Calculated properties

* tetragonal ordered Mg0.5Zn0.5S (100) (P-4m2, tetragonal): DD-RSH-CAM, as a correction to r²SCAN (remark: from the mean of two faces 0.6 eV apart) electron affinity by DD-RSH-CAM 2.90 eV, ionisation energy by DD-RSH-CAM at the most stable face 7.55 eV
* wurtzite aluminum nitride (10-10): DD-RSH-CAM, as a correction to r²SCAN electron affinity by DD-RSH-CAM 0.75 eV, ionisation energy by DD-RSH-CAM at the most stable face 7.23 eV [experiment: AlN (P63mc): electron affinity = 1.9 eV, ionisation energy = 9.5 eV (air-exposed epitaxial film, unchanged after sputter and anneal, synchrotron ARUPS)]
* rhombohedral aluminium carbide (0001): DD-RSH-CAM, as a correction to r²SCAN electron affinity by DD-RSH-CAM 2.23 eV, ionisation energy by DD-RSH-CAM at the most stable face 4.55 eV
* RbSnF3 (R-3), (0001) surface: DD-RSH-CAM, as a correction to r²SCAN+rVV10 (remark: about 0.8 eV less on a face of like energy) electron affinity by DD-RSH-CAM -0.07 eV, ionisation energy by DD-RSH-CAM at the most stable face 6.86 eV
* tetragonal BaS3 (barium trisulfide) (P-421m, tetragonal), (101) surface plane: DD-RSH-CAM, as a correction to r²SCAN (remark: about 1.3 eV more on a face of like energy) electron affinity by DD-RSH-CAM 2.36 eV, ionisation energy by DD-RSH-CAM at the most stable face 5.34 eV
* monoclinic SnKBr2F (001) (P21/m, monoclinic): DD-RSH-CAM, as a correction to r²SCAN+rVV10 electron affinity by DD-RSH-CAM 2.29 eV, ionisation energy by DD-RSH-CAM at the most stable face 6.95 eV